Calculations on Te-site P in Pd₆SnTe₂ [P6̄2m, #189] (1/6 substitution) with HSE06 hybrid DFT yield a density of states within about 0.4 eV of the Fermi level of 0.348 states/eV per atom.
With HSE06 hybrid DFT, we obtain for Mn-site Ru in MnGa₄ [R3̄m, #166] (1/6 substitution) a density of states within about 0.4 eV of the Fermi level of 0.223 states/eV per atom, a spin polarisation near the Fermi level of 6.19 %, a net spin moment of the cell of 0.407 μB and a largest spin moment on one atom of 2.776 μB.
Calculations on O-site Si (site 1 of 2) in SrNi₄O₈ [R3̄m, #166] (1/16 substitution) with GGA-PBEsol yield a density of states within about 0.4 eV of the Fermi level of 0.518 states/eV per atom, a spin polarisation near the Fermi level of 30.14 %, a net spin moment of the cell of 7.756 μB and a largest spin moment on one atom of 1.258 μB.
Calculations on Ti₃Co₄Al [P4/mmm, #123] with r2SCAN+rVV10 yield a density of states within about 0.4 eV of the Fermi level of 0.400 states/eV per atom, a spin polarisation near the Fermi level of 81.84 % and a largest spin moment on one atom of 1.183 μB.
With MS-PBEl, we obtain for Ni-site Ag (site 2 of 2) in MgNi₂AsO₆ [R3, #146] (1/8 substitution) a density of states within about 0.4 eV of the Fermi level of 0.166 states/eV per atom, a spin polarisation near the Fermi level of 83.93 %, a net spin moment of the cell of 9.001 μB and a largest spin moment on one atom of 1.516 μB.
Calculations on Ge-site Sn in Y₅Ge₃C [P6₃/mcm, #193] (Sn doping level: 8.33%) with r2SCAN meta-GGA yield a density of states within about 0.4 eV of the Fermi level of 0.453 states/eV per atom.
Calculations on ZrCoHg [P6̄2m, #189] with GGA-PBEsol yield a density of states within about 0.4 eV of the Fermi level of 0.982 states/eV per atom, a spin polarisation near the Fermi level of -4.11 %, a shear modulus (Hill average) of 27.43 GPa, a Young's modulus (Hill average) of 77.60 GPa, an elastic constant C11 of 177.8 GPa and an elastic constant C12 of 160.3 GPa.
With vdW-DF3-opt1, we obtain for a neutral Ti-on-Nb antisite (site 2 of 3) in Zr2TiNb3N6 [P3m1] (48-atom cell) a density of states within about 0.4 eV of the Fermi level of 0.382 states/eV per atom.
Calculations on RuNiCu₂Al₄ [Amm2, #38] with HISS yield a density of states within about 0.4 eV of the Fermi level of 0.208 states/eV per atom.
Calculations on W-site Ag (15-fold site) in W₅Si₃ (pentatungsten trisilicide) [C2/c, #15] (1/20 substitution) with HSE12s yield a density of states within about 0.4 eV of the Fermi level of 0.419 states/eV per atom.
Calculations on Au₂CuSn₃ [C2/m, #12] with HSE06 hybrid DFT yield a density of states within about 0.4 eV of the Fermi level of 0.316 states/eV per atom.
Calculations on Co-site Ti in fluorite-type cobalt disilicide [Fm3̄m, #225] (1/8 substitution) with HSE06 hybrid DFT yield a density of states within about 0.4 eV of the Fermi level of 0.206 states/eV per atom.
With r2SCAN+rVV10, we obtain for Ca₃CrN₃ [Cmcm, #63] a density of states within about 0.4 eV of the Fermi level of 0.138 states/eV per atom and a spin polarisation near the Fermi level of 62.72 %.
With rVV10, we obtain for Te-site Br (site 4 of 9) in InSb₅Te₉ [Cm, #8] (Br doping level: 11.1%) a density of states within about 0.4 eV of the Fermi level of 0.242 states/eV per atom.
With GAM, we obtain for NbWIrO9 [P3] a density of states within about 0.4 eV of the Fermi level of 0.402 states/eV per atom.
With TASK, we obtain for a neutral vacancy on the Al sublattice (next to 9 Al and 3 Zn) in Zn₂Ga₃Al₆ [R3̄m, #166] (cell size N_atoms = 44) a density of states within about 0.4 eV of the Fermi level of 0.318 states/eV per atom.
Calculations on Rh-site Ag in WRh₃ [P6₃/mmc, #194] (1/18 substitution) with optB88-vdW yield a density of states within about 0.4 eV of the Fermi level of 0.700 states/eV per atom.
Calculations on Ca-site La in CaYNi₂As₂ [P3̄m1, #164] (1/4 substitution) with r2SCAN+SOC yield a density of states within about 0.4 eV of the Fermi level of 0.472 states/eV per atom.
Calculations on MgScNi [P4/mmm, #123] with DFT-LDA yield a density of states within about 0.4 eV of the Fermi level of 0.659 states/eV per atom.
Calculations on La-site Ca (site 3 of 5) in La₁₂In₃Al [P4/mmm, #123] (1/24 substitution) with r2SCAN meta-GGA yield a density of states within about 0.4 eV of the Fermi level of 1.142 states/eV per atom.
With HSE06 hybrid DFT, we obtain for La₂Pt₂Mg [P4/mbm, #127] a density of states within about 0.4 eV of the Fermi level of 0.616 states/eV per atom.
Calculations on Au-site Ag in AuAl [Pnma, #62] (Ag doping level: 25%) with r2SCAN+rVV10 (remark: doubtful: the cells may differ in a second way, such as a distortion that only some of them made, so their differences needn't come from the stated change) yield a density of states within about 0.4 eV of the Fermi level of 0.206 states/eV per atom.
Calculations on O-site S (site 2 of 2) in CrO₂ (chromium(IV) oxide) [Pnma, #62] (S doping level: 6.25%) with r2SCAN meta-GGA yield a density of states within about 0.4 eV of the Fermi level of 0.340 states/eV per atom, a spin polarisation near the Fermi level of 99.78 %, a net spin moment of the cell of 16 μB and a largest spin moment on one atom of 2.370 μB.
With GGA-PBEsol, we obtain for Sc₂AgZn [P4/mmm, #123] a density of states within about 0.4 eV of the Fermi level of 0.882 states/eV per atom.
Calculations on a neutral Cu vacancy in CaCu4In [F-43m] (24-atom cell) with HSE06 hybrid DFT yield a density of states within about 0.4 eV of the Fermi level of 0.323 states/eV per atom.
Calculations on Ag-site In (next to 5 Ag and 7 Au) in Au₇Ag₅ [C2/m, #12] (1/15 substitution) with GGA-PBEsol (remark: doubtful) yield a density of states within about 0.4 eV of the Fermi level of 0.246 states/eV per atom.
Calculations on Co7NiB8 [Pm] with r2SCAN+rVV10 (remark: doubtful: the average over energy may be far from the value at the Fermi level itself, and can even change the other way) yield a density of states within about 0.4 eV of the Fermi level of 0.300 states/eV per atom.
Calculations on a neutral Pt vacancy in YPtSi [Pnma] (24-atom cell) with rev-vdW-DF2 yield a density of states within about 0.4 eV of the Fermi level of 0.448 states/eV per atom.
With r2SCAN meta-GGA, we obtain for PtPd9Bi2 [P4/mmm] a density of states within about 0.4 eV of the Fermi level of 0.917 states/eV per atom.
With AM05, we obtain for neutral Ti on the Sb site (next to 3 Ti and 3 Zr) in Zr₃TiSb₂As₂ [P3m1, #156] (cell size N_atoms = 32) a density of states within about 0.4 eV of the Fermi level of 0.620 states/eV per atom.
Calculations on Ta₃NbB₄ [Pm3̄m, #221] with MS-PBEl yield a density of states within about 0.4 eV of the Fermi level of 0.201 states/eV per atom and an energy of mixing from TaB and NbB in the Fm-3m structure of -1.380 meV/atom.
With r2SCAN+rVV10, we obtain for TaRh4 [I4/mmm] a density of states within about 0.4 eV of the Fermi level of 1.032 states/eV per atom.